First-principles data

Task: estimate the r2SCAN result for Zr23S32 in #1.
Answer: ρ_calc 4.65 g cm⁻³, signed distance to the hull of all other phases (positive above) 58 meV/atom, E_coh 5.91 eV per atom and DOS(E_F) 0.29 per eV per atom

Q: What does the study of a defect in HSE06 (with r2SCAN's lattice and size correction) give for Lu_Ca in SrCaU2O8 in #166?
A: The donor ionisation energy E_C − E_D calculated with HSE06 is 1.07 eV and the ionisation energy of the defect's deepest level with respect to the nearer band edge (HSE06) is 1.07 eV.